{"compound": "monoclinic ZnSnPAs", "space_group": "Cc", "system": "(010)-oriented surface, 12.3 Å film", "method": "DFT (PBE)", "mean distance to the nearest neighbour [Å]": 2.447, "distance between the film's outermost nuclei [Å]": 10.77, "shortest distance between two atoms [Å]": 2.347}
{"compound": "wurtzite AlN", "space_group": "P63mc", "system": "(10-10)-oriented surface, 10.7 Å film", "method": "HSE06@PBE", "calculated band gap [eV]": 4.0, "experimental value": "bulk AlN (hexagonal, P63mc): band gap 5.9 eV (293 K)"}